First-principles data

compound & symmetry & theory & mean density of states in a window of roughly ±0.2 eV centred on EF [states/eV per atom] & elastic stiffness coefficient c11 [GPa] & elastic stiffness coefficient c12 [GPa] & elastic stiffness coefficient c13 [GPa] & elastic stiffness coefficient c33 [GPa] & elastic stiffness coefficient c44 [GPa] \\
\hline
InCuSe2 & R-3m & rev-vdW-DF2 & 0.125 & 56.72 & 25.68 & 35.76 & 165.5 & 0.73 \\